Calculated properties

elementary step cyclo[C(C(CH3)2)CHCHC(CH2)CHCH]* -> cyclo[C(C(CH2)(CH3))CHCHC(CH2)CHCH]* + H* on the Ru(0001) surface by harmonic transition-state theory on r²SCAN+rVV10//rev-vdW-DF2 (remark: the same calculation in rev-vdW-DF2 missed its lab check on barriers) -> log10(k_f/s⁻¹) at 200 °C 9.1, log10(k_f/s⁻¹) at 300 °C 9.8, log10(k_f/s⁻¹) at 400 °C 10.3, log10 of the reverse rate coefficient in s⁻¹ per surface site at 300 °C, for unit coverages of the reacting species 3.7, log10 of the probability of reaction per surface impingement from the gas at 300 °C 0.0